1. orthorhombic TaRu₆Al₅ intermetallic (Cmmm, #65): r2SCAN+SOC density of states within about 0.4 eV of the Fermi level 0.597 states/eV per atom
2. La3FeAu (C2/m), (010) surface, 5.7 Å film: r2SCAN+rVV10 net moment 0.09 μB/atom
3. orthorhombic IrB (iridium monoboride) (Cmcm, #63), (100) face, 4.0 Å thick film: DFT-PBEsol density of states within about 0.2 eV of the Fermi level 0.597 states/eV per atom
4. monoclinic Al₆AsSb₅ (Cm, #8), Te_Sb (site 4 of 5), substituted fraction x = 1/30: DFT-r2SCAN lattice constant a 18.72 Å, lattice constant b 4.332 Å, lattice constant c 8.612 Å, mean distance from the doped site to its 4 nearest neighbours 2.755 Å, change in volume per atom 0.186 %
5. orthorhombic Sr₃Mg₂Au₃Sn intermetallic (Amm2, #38), (110) face, 8.2 Å thick film: DFT-HSE06 density of states within about 0.2 eV of the Fermi level 0.422 states/eV per atom
6. rhombohedral potassium rubidium tin oxide (KRbSn₂O₃) (R3̄m, #166): DFT-r2SCAN volume 22.3 Å³/atom
7. rhombohedral ScAsO₃ (R3m, #160), Si_As, substituted fraction x = 1/7: DSH computed widest gap near the Fermi level 4.196 eV, computed gap between filled and empty levels 4.196 eV, net spin moment of the cell 1 μB, largest spin moment on one atom 0.302 μB
8. orthorhombic indium gallium aluminum nitride (InGa₂Al₅N₈) (C222, #21), Hᵢ×, supercell of 32 atoms: DFT-r2SCAN reflectance at 589 nm 10.14 %, refractive index at 589 nm 1.925, refractive index at 193 nm 2.902, extinction coefficient at 193 nm 0.848
9. rhombohedral calcium nickel oxide (CaNi₄O₈) (R3̄m, #166): PBEsol+DMFT largest lasting moment of a d shell in the paramagnet 1.731 μB, largest instantaneous moment of a d shell 1.810 μB
10. trigonal Ga₆P₄AsSb (P3m1, #156), Vac_P× (site 4 of 4), pure-element reservoirs, 36-atom supercell: PBEsol+D3(BJ) (remark: doubtful: it includes the strain energy of another functional's geometry) defect formation energy 3.40 eV
11. tetragonal CuIn intermetallic (I4/m, #87), Vac_In×, supercell of 24 atoms: DFT-r2SCAN density of states within about 0.4 eV of the Fermi level 0.378 states/eV per atom
12. orthorhombic CsNa₂H₂F(010) slab (Immm, #71), 11.5 Å thick film: MS1 computed band gap 3.56 eV
13. monoclinic LaSbO₄ (lanthanum orthoantimonate) (C2/c, #15): DFT-r2SCAN mean electron mass 0.46 m_e
14. orthorhombic Cs₄Au₂AsBi (Amm2, #38), Vac_As×, supercell of 32 atoms: AM05 (remark: doubtful) net spin moment of the cell 0.266 μB, largest spin moment on one atom 0.028 μB
15. V4Al3 (I4/mmm), (100) surface, 7.8 Å film: DFT (LDA) (remark: doubtful: it includes the strain energy of another functional's geometry) surface energy 2.60 J/m2
16. Mg6In2Ga (P-62m), (10-10) surface, 20.8 Å film: HSEsol+SOC (remark: doubtful: the k-mesh, or the interpolation on it, may be too coarse) density of states within about 0.2 eV of the Fermi level 0.255 states/eV per atom
17. monoclinic Ag₃Zn₃Ga₂ intermetallic (C2/m, #12), (010) face, 8.5 Å thick film: HISS (remark: doubtful) density of states within about 0.2 eV of the Fermi level 0.205 states/eV per atom
18. tetragonal TaGeSb(100) slab (P4/nmm, #129), 5.6 Å thick film: DFT-PBEsol surface energy 1.77 J/m2
19. rhombohedral Ba₄Au₃ intermetallic (R3̄m, #166): PET-OMat-S (machine-learned potential) volume 37.7 Å³/atom
20. monoclinic V₂Pt₂S₃Se₅ (Cm, #8), Cl_S (site 2 of 3), substituted fraction x = 1/6: r2SCAN0 computed widest gap near the Fermi level 1.047 eV, computed gap between filled and empty levels 1.047 eV, net spin moment of the cell 5 μB, largest spin moment on one atom 1.944 μB
21. tetragonal palladium copper phosphide (Pd₇CuP₂) (I4/mmm, #139), (100) face, 7.8 Å thick film: DFT (LDA) work function 4.98 eV
22. monoclinic Hf₃Zr₂CN₄ (C2/m, #12), Pb_Zr, substituted fraction x = 1/6: r2SCAN+rVV10 density of states within about 0.4 eV of the Fermi level 0.258 states/eV per atom
23. hexagonal hafnium palladium germanide (HfPdGe) (P6₃mc, #186), Vac_Hf×, supercell of 36 atoms: DFT-r2SCAN density of states within about 0.4 eV of the Fermi level 0.360 states/eV per atom
24. monoclinic CdGePAs (Cc, #9), Si_P, substituted fraction x = 1/8: DFT (LDA) computed gap between filled and empty levels 0.000 eV